Simulation summary

Co2P2O7 (P21/c), (010) surface, 14.5 Å film by r2SCAN+rVV10 (remark: not the ground state) => E_vac − E_VBM 6.17 eV
MgHg2Se3 (Imm2), (100) surface, 4.3 Å film by LDA => E_vac − E_VBM 5.79 eV
tetragonal SrBaTe2 (P4/mmm), (110) surface plane, thickness t = 6.8 Å by MS0 => E_vac − E_VBM 4.57 eV
GaSF, sheet by r2SCAN => E_vac − E_VBM 8.84 eV
CsLuTe2 (R-3m), (11-20) surface, 6.6 Å film by EV93 => E_vac − E_VBM 3.50 eV
SrCoAsO6 (P312), (11-20) surface, 9.7 Å film by GAM => E_vac − E_VBM 6.47 eV
CsMgBi (P4/nmm), (100) surface, 5.0 Å film by BLYP+D3(BJ) => E_vac − E_VBM 1.82 eV
orthorhombic WYN3 (Ama2), (100) surface plane, thickness t = 5.6 Å by PBEsol => E_vac − E_VBM 4.33 eV
monoclinic LuH2O2Cl (P2_1/m), (010) surface plane, thickness t = 6.9 Å by optB88-vdW => E_vac − E_VBM 7.31 eV
trigonal TlBeSbCl6 (P3), 2D sheet, 2 layers thick by EV93 (remark: doubtful) => E_vac − E_VBM 3.86 eV
orthorhombic GaO (gallium monoxide) (Immm), (010) surface plane, thickness t = 7.9 Å by SCAN+rVV10 => E_vac − E_VBM 5.59 eV
orthorhombic Na3Sr2CaSb2Bi (Amm2), (010) surface plane, thickness t = 7.0 Å by PBEsol => E_vac − E_VBM 2.93 eV